B2GP-PLYP-D3(BJ)//ωB97X-D3(BJ) predicts that the gas-phase dissociative electron attachment e⁻ + Ge(vinyl)4 → Ge(vinyl)3⁻ + C2H3 (remark: not checked against measurements) has a 0 K thermochemical threshold energy of 2.08 eV. rev-vdW-DF2//r2SCAN+rVV10 gives the reaction [C8H10N]* + HfCp(NMe2)3 → NMe2* + [C8H10N]Hf(C5H5)(NMe2)2* (HfCp(NMe2)3 = (cyclopentadienyl)tris(dimethylamido)hafnium) at a full inhibitor layer of N,N-dimethylaniline (bound by PhNMe2 → C8H10N* + ½ H2; 1.9 per nm²) on bare Ru(0001) slab (1.57 nm² periodic slab model) (remark: not checked against measurements; from a constrained structure, not a true saddle) an E_TS relative to the separated reactants of 4.57 eV and an E_a from the adsorbed state of 5.24 eV. scalar-relativistic LDA gives a neutral Be atom interacting with a neutral Ne atom in vacuum (lowest-energy state found, classical scattering from the repulsive branch, as a function of c.m. collision energy) (remark: not checked against measurements) an elastic momentum-transfer cross section Q_m at 100 eV of 1.23 Å², an elastic momentum-transfer cross section Q_m at 300 eV of 0.601 Å², an elastic momentum-transfer cross section Q_m at 1000 eV of 0.198 Å² and an elastic momentum-transfer cross section Q_m at 3000 eV of 0.0626 Å². B2GP-PLYP-D3(BJ)//ωB97X-D3(BJ) predicts that the gas-phase dissociative ionization e⁻ + Hf(vinyl)4 → Hf(vinyl)3⁺ + C2H3 + 2 e⁻ (remark: not checked against measurements) has a 0 K thermochemical threshold energy of 9.40 eV.